Calculated properties

Experimentally, unstrained CdTe (F-43m) has a band gap of 1.56 eV (0 K). When zinc-blende CdTe (F-43m) (+1.5% uniaxial strain along [001]) is calculated with DFT-r2SCAN, the calculated band gap is 1.12 eV.